Computed values

According to ωB97M(2)//PBE0-D3(BJ), the gas-phase reaction RhCp(C2Me2)(CO) → RhCp(C2Me2) + CO (C2Me2: 2-butyne) (remark: not checked against measurements) has a DH_298 (bond dissociation enthalpy) of 122.3 kJ/mol.

At the ωB97X-D3(BJ) level, gaseous AlF3(CO)⁻ (doublet, anion of: carbonyltrifluoroaluminium) shows a Hirshfeld charge q(Al) of 0.51 e, a Hirshfeld partial charge on each fluorine atom of -0.37 e, a Hirshfeld charge of the carbonyl ligand of -0.40 e, a Hirshfeld Nα − Nβ for the Al atom of 0.13, a Hirshfeld spin population on each F atom of 0.00 and a Hirshfeld spin population of the CO ligand of 0.84.